Computed values

| compound | method | remark | result |
|---|---|---|---|
| interface of Ge$_{0.96875}$Si$_{0.03125}$ with Ge$_{0.875}$Si$_{0.125}$ grown on Si(110) | HSE06+SOC | - | barrier height for electrons going from Ge0.96875Si0.03125 to Ge0.875Si0.125 -0.0112 eV; computed energy gap of Ge0.875Si0.125 0.328 eV |
| interface of KNbO$_{3}$ with Ba$_{0.5}$Sr$_{0.5}$Hf$_{0.25}$Ti$_{0.75}$O$_{3}$ grown on KNbO$_{3}$(001) | a dielectric-dependent hybrid+SOC | this method failed a lab check: barrier for electrons | barrier height for electrons going from KNbO$_{3}$ to Ba$_{0.5}$Sr$_{0.5}$Hf$_{0.25}$Ti$_{0.75}$O$_{3}$ 0.678 eV |